At the ωB97M-V/SMD//B3LYP-D4 level, the aqueous cleavage of the Si-Si bond of Si(OH)-Si at a corner of a ten-atom cage cut from silicon and capped with H, as on a (111) face (a cluster model of silicon) by F⁻ (3 further explicit waters, etchant at 1 mol/L, associative path) (remark: this method missed its lab check) shows an in vacuo electronic energy contribution to the free energy of activation at 25 °C of -100.0 kJ/mol, an implicit solvation term in ΔG‡ (25 °C) of 108.9 kJ/mol, a vibrational zero-point term in the activation Gibbs energy at T = 25 °C of -4.0 kJ/mol, a thermal correction to ΔH‡ at 25 °C (ZPE not included) of -1.4 kJ/mol and a -TΔS term in the Gibbs free energy barrier at 25 °C of 60.7 kJ/mol. At the ωB97M-V/SMD//B3LYP-D4 level, the aqueous cleavage of the Si-N bond of Si(NHSiH3)2(OH)-NHSiH3 (a cluster model of silicon nitride) by F⁻ (3 further explicit waters, etchant at 1 mol/L, associative path) (remark: this method missed its lab check; ωB97M-V's Si-N barriers are far below those from measured etch rates) shows an in vacuo electronic energy contribution to the free energy of activation at 25 °C of -83.6 kJ/mol, an implicit solvation term in ΔG‡ (25 °C) of 64.8 kJ/mol, a vibrational zero-point term in the activation Gibbs energy at T = 25 °C of 17.8 kJ/mol, a thermal correction to ΔH‡ at 25 °C (ZPE not included) of -6.5 kJ/mol and a -TΔS term in the Gibbs free energy barrier at 25 °C of 72.5 kJ/mol. At the ωB97M-V/SMD//B3LYP-D4 level, the cleavage of the In–Sb bond by HBr in water for the InCl2(H2O)-SbH2 cluster model of InSb (3 extra explicit H2O, [preassociated etchant] = 1 M, via initial coordination of the entering group to the metal) (remark: this method missed its lab check; the metal has fewer neighbors than in many solids, so may react far more easily than its film; the metal may hold too few waters; ωB97M-V's barriers on metals are below measured ones) shows an in vacuo electronic energy contribution to the free energy of activation at 25 °C of 109.9 kJ/mol, an implicit solvation term in ΔG‡ (25 °C) of -16.0 kJ/mol, a vibrational zero-point term in the activation Gibbs energy at T = 25 °C of -14.2 kJ/mol, a thermal correction to ΔH‡ at 25 °C (ZPE not included) of -0.4 kJ/mol and a -TΔS term in the Gibbs free energy barrier at 25 °C of 1.9 kJ/mol. At the ωB97M-V/SMD//B3LYP-D4 level, the aqueous cleavage of the B-O bond of B(OH)2-OSi(OH)3 (a cluster model of borosilicate glass) by F⁻ with NH4⁺ (3 extra explicit H2O, [preassociated etchant] = 1 M, associative mechanism) (remark: this method missed its lab check) shows an in vacuo electronic energy contribution to the free energy of activation at 25 °C of 31.2 kJ/mol, an implicit solvation term in ΔG‡ (25 °C) of 35.2 kJ/mol, a vibrational zero-point term in the activation Gibbs energy at T = 25 °C of -6.8 kJ/mol, a thermal correction to ΔH‡ at 25 °C (ZPE not included) of 0.4 kJ/mol and a -TΔS term in the Gibbs free energy barrier at 25 °C of -2.0 kJ/mol. According to ωB97M-V/SMD//B3LYP-D4, the reaction of the F⁻ anion with Si(SiH3)2(OH)–GeH3 (model compound for SiGe) that cleaves the Si–Ge linkage in water (3 added explicit waters, c(etchant) = 1 mol/L, along the associative path) (remark: this method missed its lab check; rough, as its top isn't a saddle; a lower path may exist; ωB97M-V's barriers for Ge and SiGe are far above those from measured etch rates) has an in vacuo electronic energy contribution to the free energy of activation at 25 °C of -53.0 kJ/mol, an implicit solvation term in ΔG‡ (25 °C) of 46.7 kJ/mol, a vibrational zero-point term in the activation Gibbs energy at T = 25 °C of 5.4 kJ/mol, a thermal correction to ΔH‡ at 25 °C (ZPE not included) of -1.1 kJ/mol and a -TΔS term in the Gibbs free energy barrier at 25 °C of 56.8 kJ/mol. According to ωB97M-V/SMD//B3LYP-D4, Si-Si bond cleavage in SiH(SiH3)(OH)-SiH3 (a cluster model of silicon) by HF in aqueous solution (3 added explicit waters, c(etchant) = 1 mol/L, along the associative path) (remark: this method missed its lab check) has an in vacuo electronic energy contribution to the free energy of activation at 25 °C of 83.7 kJ/mol, an implicit solvation term in ΔG‡ (25 °C) of -50.0 kJ/mol, a vibrational zero-point term in the activation Gibbs energy at T = 25 °C of 3.7 kJ/mol, a thermal correction to ΔH‡ at 25 °C (ZPE not included) of 1.3 kJ/mol and a -TΔS term in the Gibbs free energy barrier at 25 °C of 46.1 kJ/mol. According to ωB97M-V/SMD//B3LYP-D4, the aqueous oxidation of the Si-Si bond of Si(BH3⁻)(SiH3)(OH)-SiH3 (a cluster model of silicon with boron) by H2O2 (3 additional explicit water molecules, 1 M etchant, single-step oxidation) (remark: this method missed its lab check) has an in vacuo electronic energy contribution to the free energy of activation at 25 °C of -17.0 kJ/mol, an implicit solvation term in ΔG‡ (25 °C) of 91.8 kJ/mol, a vibrational zero-point term in the activation Gibbs energy at T = 25 °C of 2.0 kJ/mol, a thermal correction to ΔH‡ at 25 °C (ZPE not included) of -0.5 kJ/mol and a -TΔS term in the Gibbs free energy barrier at 25 °C of 53.6 kJ/mol. According to ωB97M-V/SMD//B3LYP-D4, the aqueous cleavage of the Si-Si bond of SiH2(OH)-SiH2SiH3 (a cluster model of silicon) by OH⁻ (3 further explicit waters, etchant at 1 mol/L, associative path) (remark: this method missed its lab check) has an in vacuo electronic energy contribution to the free energy of activation at 25 °C of 34.4 kJ/mol, an implicit solvation term in ΔG‡ (25 °C) of 8.6 kJ/mol, a vibrational zero-point term in the activation Gibbs energy at T = 25 °C of -1.1 kJ/mol, a thermal correction to ΔH‡ at 25 °C (ZPE not included) of -4.1 kJ/mol and a -TΔS term in the Gibbs free energy barrier at 25 °C of 9.3 kJ/mol. According to ωB97M-V/SMD//B3LYP-D4, the cleavage of the Ge–Si bond by HCl in water for the GeH2(SiH3)-SiH3 cluster model of SiGe (adduct-free direct pathway, 1 M etchant as a preformed complex, 3 added explicit waters) (remark: this method missed its lab check; ωB97M-V's barriers for Ge and SiGe are far above those from measured etch rates) has an in vacuo electronic energy contribution to the free energy of activation at 25 °C of 112.7 kJ/mol, an implicit solvation term in ΔG‡ (25 °C) of 11.4 kJ/mol, a vibrational zero-point term in the activation Gibbs energy at T = 25 °C of -11.4 kJ/mol, a thermal correction to ΔH‡ at 25 °C (ZPE not included) of 7.9 kJ/mol and a -TΔS term in the Gibbs free energy barrier at 25 °C of 31.9 kJ/mol. At the ωB97M-V/SMD//B3LYP-D4 level, Si-Si scission by OH⁻(aq) (Si model cluster: SiH2F-SiH3) (3 added explicit waters, c(etchant) = 1 mol/L, along the associative path) (remark: this method missed its lab check; rough, as its top isn't a saddle) shows an in vacuo electronic energy contribution to the free energy of activation at 25 °C of -42.4 kJ/mol, an implicit solvation term in ΔG‡ (25 °C) of 20.6 kJ/mol, a vibrational zero-point term in the activation Gibbs energy at T = 25 °C of 9.0 kJ/mol, a thermal correction to ΔH‡ at 25 °C (ZPE not included) of 1.1 kJ/mol and a -TΔS term in the Gibbs free energy barrier at 25 °C of 47.8 kJ/mol. According to ωB97M-V/SMD//B3LYP-D4, Si-Si bond cleavage in Si(OH)F2-SiH3 (a cluster model of silicon) by HF in aqueous solution (3 added explicit waters, c(etchant) = 1 mol/L, along the associative path) (remark: this method missed its lab check) has an in vacuo electronic energy contribution to the free energy of activation at 25 °C of 84.2 kJ/mol, an implicit solvation term in ΔG‡ (25 °C) of -41.6 kJ/mol, a vibrational zero-point term in the activation Gibbs energy at T = 25 °C of 5.0 kJ/mol, a thermal correction to ΔH‡ at 25 °C (ZPE not included) of 0.8 kJ/mol and a -TΔS term in the Gibbs free energy barrier at 25 °C of 48.0 kJ/mol. According to ωB97M-V/SMD//B3LYP-D4, the attack of HF2⁻ on SiF3-CH2SiH3 (a cluster representing SiC or SiCO) with Si–C cleavage in water (3 added explicit waters, c(etchant) = 1 mol/L, along the associative path) (remark: this method missed its lab check) has an in vacuo electronic energy contribution to the free energy of activation at 25 °C of 88.3 kJ/mol, an implicit solvation term in ΔG‡ (25 °C) of -48.8 kJ/mol, a vibrational zero-point term in the activation Gibbs energy at T = 25 °C of 4.8 kJ/mol, a thermal correction to ΔH‡ at 25 °C (ZPE not included) of -2.7 kJ/mol and a -TΔS term in the Gibbs free energy barrier at 25 °C of 60.9 kJ/mol. According to ωB97M-V/SMD//B3LYP-D4, the oxidation of the Si-Si bond in the silicon cluster model SiH(SiH3)2-SiH3 by Cl2 in aqueous solution (3 additional explicit water molecules, 1 M etchant, single-step oxidation) (remark: this method missed its lab check) has an in vacuo electronic energy contribution to the free energy of activation at 25 °C of 45.4 kJ/mol, an implicit solvation term in ΔG‡ (25 °C) of -0.2 kJ/mol, a vibrational zero-point term in the activation Gibbs energy at T = 25 °C of 4.0 kJ/mol, a thermal correction to ΔH‡ at 25 °C (ZPE not included) of 2.6 kJ/mol and a -TΔS term in the Gibbs free energy barrier at 25 °C of 47.4 kJ/mol. According to ωB97M-V/SMD//B3LYP-D4, the aqueous cleavage of the Si-O bond of SiF3-OAs(OH)2 (a cluster model of arsenic-doped oxide) by HF with H3O⁺ (3 extra explicit H2O, [preassociated etchant] = 1 M, associative mechanism) (remark: this method missed its lab check) has an in vacuo electronic energy contribution to the free energy of activation at 25 °C of -41.5 kJ/mol, an implicit solvation term in ΔG‡ (25 °C) of 3.0 kJ/mol, a vibrational zero-point term in the activation Gibbs energy at T = 25 °C of 13.0 kJ/mol, a thermal correction to ΔH‡ at 25 °C (ZPE not included) of -2.1 kJ/mol and a -TΔS term in the Gibbs free energy barrier at 25 °C of 60.8 kJ/mol. At the ωB97M-V/SMD//B3LYP-D4 level, the aqueous cleavage of the Ge-Si bond of Ge(SiH3)F2-SiH3 (a cluster model of SiGe) by HF2⁻ (3 further explicit waters, etchant at 1 mol/L, associative path) (remark: this method missed its lab check; B3LYP-D4 and ωB97M-V disagree, so the saddle may be misplaced; ωB97M-V's barriers for Ge and SiGe are far above those from measured etch rates) shows an in vacuo electronic energy contribution to the free energy of activation at 25 °C of 38.1 kJ/mol, an implicit solvation term in ΔG‡ (25 °C) of 35.3 kJ/mol, a vibrational zero-point term in the activation Gibbs energy at T = 25 °C of 9.7 kJ/mol, a thermal correction to ΔH‡ at 25 °C (ZPE not included) of -1.7 kJ/mol and a -TΔS term in the Gibbs free energy barrier at 25 °C of 60.0 kJ/mol. According to ωB97M-V/SMD//B3LYP-D4, the aqueous cleavage of the Si-Si bond of Si(OSiH3)(SiH3)2-SiH3 (a cluster model of silicon under its native oxide) by HF (3 added explicit waters, c(etchant) = 1 mol/L, along the associative path) (remark: this method missed its lab check) has an in vacuo electronic energy contribution to the free energy of activation at 25 °C of 98.5 kJ/mol, an implicit solvation term in ΔG‡ (25 °C) of -53.0 kJ/mol, a vibrational zero-point term in the activation Gibbs energy at T = 25 °C of -3.0 kJ/mol, a thermal correction to ΔH‡ at 25 °C (ZPE not included) of -1.0 kJ/mol and a -TΔS term in the Gibbs free energy barrier at 25 °C of 55.6 kJ/mol. According to ωB97M-V/SMD//B3LYP-D4, the aqueous cleavage of the Si-H bond of Si-H on the dimer of a nine-atom cage cut from Si(100) and capped with H (a cluster model of silicon) by HF2⁻ (3 added explicit waters, c(etchant) = 1 mol/L, along the associative path) (remark: this method missed its lab check) has an in vacuo electronic energy contribution to the free energy of activation at 25 °C of -16.1 kJ/mol, an implicit solvation term in ΔG‡ (25 °C) of 81.0 kJ/mol, a vibrational zero-point term in the activation Gibbs energy at T = 25 °C of -4.7 kJ/mol, a thermal correction to ΔH‡ at 25 °C (ZPE not included) of 4.2 kJ/mol and a -TΔS term in the Gibbs free energy barrier at 25 °C of 46.9 kJ/mol. At the ωB97M-V/SMD//B3LYP-D4 level, the aqueous cleavage of the Si-N bond of Si(NH2)2(OH)-NHSiH3 (a cluster model of silicon nitride) by HF with acetic acid (3 further explicit waters, etchant at 1 mol/L, its parts already together, associative path) (remark: this method missed its lab check; probably overstates the barrier, as another protonated group would leave first; a lower path may exist; ωB97M-V's Si-N barriers are far below those from measured etch rates) shows an in vacuo electronic energy contribution to the free energy of activation at 25 °C of 141.9 kJ/mol, an implicit solvation term in ΔG‡ (25 °C) of -75.0 kJ/mol, a vibrational zero-point term in the activation Gibbs energy at T = 25 °C of -4.3 kJ/mol, a thermal correction to ΔH‡ at 25 °C (ZPE not included) of -8.0 kJ/mol and a -TΔS term in the Gibbs free energy barrier at 25 °C of 15.7 kJ/mol. According to ωB97M-V/SMD//B3LYP-D4, the aqueous cleavage of the Si-N bond of Si(OSiH3)2(NH2)-NHSiH3 (a cluster model of silicon oxynitride) by H3PO4 (3 further explicit waters, etchant at 1 mol/L, associative path) (remark: this method missed its lab check; probably overstates the barrier, as another protonated group would leave first; ωB97M-V's Si-N barriers are far below those from measured etch rates) has an in vacuo electronic energy contribution to the free energy of activation at 25 °C of 73.6 kJ/mol, an implicit solvation term in ΔG‡ (25 °C) of -44.1 kJ/mol, a vibrational zero-point term in the activation Gibbs energy at T = 25 °C of -7.4 kJ/mol, a thermal correction to ΔH‡ at 25 °C (ZPE not included) of -2.3 kJ/mol and a -TΔS term in the Gibbs free energy barrier at 25 °C of 4.0 kJ/mol. At the ωB97M-V/SMD//B3LYP-D4 level, the aqueous cleavage of the Si-Si bond of SiH-Si under the dimer of a nine-atom cage cut from Si(100) and capped with H (a cluster model of silicon) by water (3 further explicit waters, in pure water, direct path with no adduct) (remark: this method missed its lab check) shows an in vacuo electronic energy contribution to the free energy of activation at 25 °C of 151.8 kJ/mol, an implicit solvation term in ΔG‡ (25 °C) of -67.9 kJ/mol, a vibrational zero-point term in the activation Gibbs energy at T = 25 °C of -1.5 kJ/mol, a thermal correction to ΔH‡ at 25 °C (ZPE not included) of -1.0 kJ/mol and a -TΔS term in the Gibbs free energy barrier at 25 °C of 47.4 kJ/mol. According to ωB97M-V/SMD//B3LYP-D4, the breaking of the boron–oxygen bond of BF2–OSi(OH)3, a molecular model of borosilicate glass, by HF together with the H3O⁺ ion in water (3 extra explicit H2O, [preassociated etchant] = 1 M, associative mechanism) (remark: this method missed its lab check; rough, as its top isn't a saddle) has an in vacuo electronic energy contribution to the free energy of activation at 25 °C of -24.6 kJ/mol, an implicit solvation term in ΔG‡ (25 °C) of 106.0 kJ/mol, a vibrational zero-point term in the activation Gibbs energy at T = 25 °C of -12.1 kJ/mol, a thermal correction to ΔH‡ at 25 °C (ZPE not included) of 4.9 kJ/mol and a -TΔS term in the Gibbs free energy barrier at 25 °C of -10.7 kJ/mol. At the ωB97M-V/SMD//B3LYP-D4 level, the aqueous cleavage of the Nb-N bond of NbO(OH)2-NHNbO(OH)2 (a cluster model of the oxidised surface of a nitride of Nb) by F⁻ (3 further explicit waters, etchant at 1 mol/L, a path on which the metal first binds the new group) (remark: this method missed its lab check; the vibrations don't confirm a saddle; the metal has fewer neighbors than in many solids, so may react far more easily than its film; the metal may hold too few waters; ωB97M-V's barriers on metals are below measured ones; forms with a further bridge, which can be much lower, were left out) shows an in vacuo electronic energy contribution to the free energy of activation at 25 °C of 61.5 kJ/mol, an implicit solvation term in ΔG‡ (25 °C) of -3.8 kJ/mol, a vibrational zero-point term in the activation Gibbs energy at T = 25 °C of -5.5 kJ/mol, a thermal correction to ΔH‡ at 25 °C (ZPE not included) of -1.6 kJ/mol and a -TΔS term in the Gibbs free energy barrier at 25 °C of 2.9 kJ/mol. According to ωB97M-V/SMD//B3LYP-D4, the cleavage of the Ge–O bond of GeH3-OH by HF in the presence of H3O⁺ in water (3 extra explicit H2O, [preassociated etchant] = 1 M, associative mechanism) (remark: this method missed its lab check; rough, as its top isn't a saddle) has an in vacuo electronic energy contribution to the free energy of activation at 25 °C of -67.8 kJ/mol, an implicit solvation term in ΔG‡ (25 °C) of 22.6 kJ/mol, a vibrational zero-point term in the activation Gibbs energy at T = 25 °C of 14.6 kJ/mol, a thermal correction to ΔH‡ at 25 °C (ZPE not included) of 1.6 kJ/mol and a -TΔS term in the Gibbs free energy barrier at 25 °C of 43.4 kJ/mol. According to ωB97M-V/SMD//B3LYP-D4, aqueous-phase hydrolytic cleavage of the Ge–Cl bond of Ge(OH)3-Cl with H3O⁺ as the acid (3 added explicit waters, c(etchant) = 1 mol/L, along the associative path) (remark: this method missed its lab check; probably too high, as the hydronium must stay beside the bond) has an in vacuo electronic energy contribution to the free energy of activation at 25 °C of 110.5 kJ/mol, an implicit solvation term in ΔG‡ (25 °C) of -109.1 kJ/mol, a vibrational zero-point term in the activation Gibbs energy at T = 25 °C of 15.3 kJ/mol, a thermal correction to ΔH‡ at 25 °C (ZPE not included) of -7.8 kJ/mol and a -TΔS term in the Gibbs free energy barrier at 25 °C of 68.6 kJ/mol.